crystal, space group, case, method, remark, result
Li2MgZnBi2, P-4m2, -, PET-OMat-S (machine-learned potential), -, bulk modulus K 31 GPa
HfOSTi, P-3m1, -, r²SCAN, -, formation energy per atom -1.9 eV atom⁻¹
magnesium zinc telluride MgZn3Te4, Pm, -, GGA-PBEsol, doubtful, low-frequency dielectric constant 10
Sr2AgAs, Fm-3m, -, r²SCAN, -, atomic volume 28 Å3/atom
Hg3In3As2PSe3, Cm, +1.5% biaxial strain in the (010) plane, HISS+SOC, -, computed direct band gap 0.485 eV; total energy per atom referenced to zero strain 5.816 meV atom⁻¹; half-trace of the in-plane stress tensor (compression negative) 2.248 GPa
Ca2SnS3, P-3m1, -, PET-MAD-S 1.6 (machine-learned potential), -, formation energy per atom -1.8 eV atom⁻¹
hafnium zirconium nitride HfZrN, P3m1, -, GGA-PBEsol, -, minimum optical phonon frequency ω_min at the Γ point (imaginary modes negative) 131.6 1/cm; phonon contribution to the basal-plane electrical resistivity at 300 K 58.75 micro-ohm cm; c-axis electron-phonon resistivity at 300 K 49.92 micro-ohm cm; λ 0.791; average distance an electron travels between collisions at 300 K 2.122 nm
CN4Si2, Aea2, +1% biaxial strain in the (001) plane, GGA-PBEsol, -, total energy per atom referenced to zero strain 3.454 meV atom⁻¹; half-trace of the in-plane stress tensor (compression negative) 4.101 GPa
rubidium zinc iodide RbZnI3, Cmc2_1, -, WC, doubtful: it includes the strain energy of another functional's geometry, formation energy per atom -1.1 eV atom⁻¹
Br7Ca2ISr2, Cm, -, MACE-MPA-0+D3(BJ) (machine-learned potential), -, formation energy per atom -2.3 eV atom⁻¹
Au3ZnAl2, P4/mmm, -, GAM, -, atomic volume 17 Å3/atom
Al4S3Si4Te, Pm, -, HSE06, -, computed Eg 1.8 eV